crystal  system  theory  remark  ΔBE(Ru 3d5/2) vs. the substrate peak [eV]  Ru 3d5/2 XPS shift due to initial-state effects, measured from the substrate's own peak [eV]  final-state contribution to the Ru 3d5/2 core-level shift relative to the substrate peak [eV]
bare RuAl(110)  surface Ru atom (bonded to 6 Al and 4 Ru, and to Cl of the adsorbate; 0.1 Å above the adsorbate-free surface's top heavy atom; one of 2 alike) beside intact adsorbed SiMe2Cl2, coverage 1.00 per nm²  r2SCAN ΔSCF on r2SCAN+rVV10 geometries  its lab check passed, but had no case like this; at best metastable, as a reacted form is lower  0.00  0.11  -0.11